compound, system, theory, result
α-cristobalite SiO2(101) with 4.9 single silanols per nm², "reaction O-SiHCl2* + NH2 → O-SiCl2* + NH3 (hydrogen abstraction by a radical; following O-H* + SiHCl3 → O-SiHCl2* + HCl; the grafted Si is bonded to one O of the surface), 1.63 nm² cell", r²SCAN+rVV10, ZPE(TS) − ZPE(adsorbed reactants) 0.01 eV; zero-point energy of the transition state relative to that of the isolated reactants 0.02 eV; ΔZPE (separated reactants → separated products) 0.16 eV
clean Ge(001)-(2×1) surface, "reaction Si (second layer) + Ge (top layer) → Si (top layer) + Ge (second layer) (direct exchange between the top two layers; the two bonded atoms swap places directly, with no adatom or vacancy to help), 2.56 nm² slab cell", r²SCAN+rVV10, ZPE correction to the barrier -0.04 eV; ΔZPE of reaction 0.00 eV
uncovered Ta(110) surface, "reaction Ru(dmbd)(CO)3 → Ru(dmbd)(CO)2* + CO* (dissociative adsorption; dmbd = 2,3-dimethylbutadiene), 1.23 nm² slab cell", r²SCAN+rVV10, "difference in zero-point energy between the transition state and the adsorbed state 0.00 eV; ΔZPE of the transition state relative to the separated reactants -0.03 eV; change in the pre-reaction adsorption energy on including ZPE -0.03 eV; ΔE_ZPE of the product state, referenced to the separated reactants -0.03 eV"
"Si(100)-(2×1), with one Cl on each dimer atom", "etch step (*Si)2(*SiCl)SnCl + HCl(g) → (*Si)2SnCl2 + *SiHCl (HCl breaking the Sn-Si dimer bond; Sn in place of the reacting Si atom), 1.18 nm² cell", r²SCAN+rVV10, change in zero-point energy from the adsorbed reactant to the transition state -0.06 eV; ZPE(TS) − ZPE(separated reactants) -0.03 eV; ZPE(adsorbed reactant state) − ZPE(separated reactants) 0.03 eV; vibrational zero-point correction to the product energy with respect to the infinitely separated reactants 0.06 eV